DFT results

| Compound | Space group | System | Theory | Remark | Result |
|---|---|---|---|---|---|
| o-hafnium oxide | No. 29 | P substitutional on O (P_{O}), site 4a, local environment Hf: 3, O: 1, mean bond length at the site 2.21 Å | r²SCAN with HSE06 band edges | an unsure finite-size correction; the host's gap may be too narrow; this method missed its lab check | transition level above valence band (+7/+3) 2.40 eV; transition level below conduction band (+7/+3) 3.69 eV |
| pristine W(110) | - | F atom (bonded to 2 W of the surface; one of 2 alike) of reacted hexafluorobutadiene (split into 3 × F (on W) and C4F3 (on W)), surface concentration Γ = 0.88 nm⁻² | RPBE ΔSCF on r²SCAN+rVV10 geometries | its lab check passed, but had no case like this; other products may be lower | core-level F 1s binding energy (from the Fermi level, calibrated to one measured line) 684.18 eV |
| glassy InGaZnO₄ | - | O atom (bonded to 2 In, 1 Ga and 1 Zn; 3.34 Å from the defect) at interstitial H (charge -1; as H on metal; nearest metals Ga at 1.6 Å, Zn at 1.7 Å, In at 2.9 Å, Zn at 3.0 Å and Zn at 3.5 Å) | r2SCAN meta-GGA | not checked against measurements; a learned potential made the glass; usually not the lowest form at this charge; includes a lasting rearrangement of the glass; without the cell's charged background, about 0.2 eV higher per unit of positive charge; with the core hole its sign may differ | initial-state O 1s binding-energy shift (relative to its element's mean in the defect-free film) -0.02 eV; initial-state O 1s binding-energy shift (relative to the same atom without the defect) 0.01 eV |
| cubic gallium arsenide | - | Si-Si pair (Si_{Ga}–Si_{As}), charge 0, C3v symmetry, local vibrational mode: the 4th highest of 4 | r2SCAN meta-GGA | may lie within the host's longitudinal optical band | isotope shift of the harmonic wavenumber (³⁰Si in place of ²⁸Si at both of the defect's Si) -3.5 cm-1 |
| gaseous FeI⁺ | - | quintet, cation of: iron monoiodide | ωB97X-D3(BJ) | - | Fe-I distance 2.365 Å |
| Si(110) with adsorbed H covering the rest of the surface | - | band of the symmetric Si-H stretch of SiH3 bonded to Si (one mode per cell) at the reacting site after the step SiH3Cl(g) → SiH3* + Cl* (at two bonded surface atoms (bare Si and bare Si)), 1.3 nm² supercell | r²SCAN+rVV10 | not checked against measurements; this method's intensities are noisy on Si and Ge, and weak ones by twofold or more; the product may have lower forms | infrared intensity (per cell, field normal to the surface) 17 km/mol |
| vacant N site near the interface of SiO₂ on Si₃N₄ | - | site in the amorphous Si₃N₄ film, 5.0 Å off interface 2, CN = 3 (Si) | TASK | one site in one model; shallow levels aren't counted | stable charge with the Fermi level at the VBM of amorphous Si3N4 1 e; stable charge with the Fermi level at the CBM of amorphous Si3N4 -3 e |
| the gas-phase dissociative ionization e⁻ + SiF(OH)2 → SiF(OH) + OH⁺ + 2 e⁻ | - | - | CCSD(T)//ωB97X-D3(BJ) | not checked against measurements | thermochemical threshold energy at 0 K 16.31 eV |
| the aqueous equilibrium [Pd(H2O)4]²⁺ ⇌ [Pd(OH)(H2O)3]⁺ + H⁺ | - | - | PBE0-D3(BJ)/SMD//B3LYP-D4 with 12 explicit outer waters | the same calculation in ωB97M-V/SMD missed its lab check; the method's mean absolute error on like measurements is 2.2 log units; a structure keeps a stray imaginary mode | pKa at 25 °C 1.3 |
| α-titanium | No. 194 | B interstitial (Bᵢ), in the lowest-energy configuration along its migration path | DFT (PBEsol) | this method missed its lab check | lowest principal value of the elastic dipole (positive if it expands the crystal) 6.1 eV; middle principal value of the elastic dipole (positive if it expands the crystal) 6.1 eV; highest principal value of the elastic dipole (positive if it expands the crystal) 9.5 eV |
| polar Pca2_1 Hf₀.₅Zr₀.₅O₂(001) slab between the Ti faces of two TiN(111) electrodes shorted together | - | thickness 8 cation planes, ordered alloy, NaCl-type TiN strained to the film, abrupt single-domain model, cubic fluorite as the polarization reference, top interface with 1/2 additional N per outermost cation, polarization down (away from the top) | LDA on r²SCAN+rVV10 geometries | not checked against measurements; the film became distorted at an interface; the reference film became distorted at an interface; includes any change in the interface's reconstruction | energy change from the stoichiometric interface (relative to N2 at 0 K, uncorrected) -3.88 eV per N added |
| gaseous Hf(CH2Ph)Cl3 | - | name: (benzyl)trichlorohafnium | ωB97M-V//ωB97X-D3(BJ) | - | C 2p share of the orbital emptied by vertical ionization 77 %; Hf 5d share of the orbital emptied by vertical ionization 11 %; Cl 3p share of the orbital emptied by vertical ionization 6 %; root-mean-square radius of the orbital emptied by vertical ionization 2.2 Å |
| bare NiAl(110) | - | C atom (bonded to 3 H and Si; one of 2 alike) of intact adsorbed SiMe2(NMe2)2, coverage 1.08 per nm² | r²SCAN ΔSCF on r²SCAN+rVV10 geometries | not checked against measurements | initial-state part of the C 1s shift (relative to C bonded to 3 H and Si in gaseous SiMe2(NMe2)2, after adding the adsorbate-free surface's work function) 2.01 eV |
| the reaction SiHN(CH3)2* → SiN(CH3)2* + H* on Si-terminated tetragonal WSi2(112) | - | - | rev-vdW-DF2 | this method missed its lab check; the surface itself rearranges; the barrier may be too low, as DFT didn't follow the whole path | activation barrier from the adsorbed reactant 0.94 eV |
| pristine Cu(100) | - | ordered monolayer of the carboxylic acid C7H6O2 (R-COOH → RCOO* + ½ H2, R = phenyl) | BEEF-vdW on rev-vdW-DF2 geometries | this kind of calculation missed its lab check | packing density with the lowest energy per molecule (out of 3.94, 4.51 and 5.26) 4.51 molecules/nm² |
| B2 MgTl | Pm-3m | - | RPBE + Boltzmann transport with electron-phonon scattering | the same calculation in r2SCAN missed its lab check on Hall coefficients for a constant mean free path | ordinary weak-field Hall coefficient at 295 K (negative if electron-like) -0.620 ×10⁻¹⁰ m³/C; phonon-limited Hall mobility at 295 K 4.5 cm²/(V s) |